First-principles data

Zr3Co2Cu3 (P31m, trigonal), neutral point defect Cu_Zr, calculated in a cell of 24 atoms / HSE06 / DOS within ~0.4 eV of EF 0.551 states/eV per atom
Sc3C2 (P-3m1, trigonal), neutral point defect V_C, calculated in a cell of 35 atoms / LDA / DOS within ~0.4 eV of EF 0.535 states/eV per atom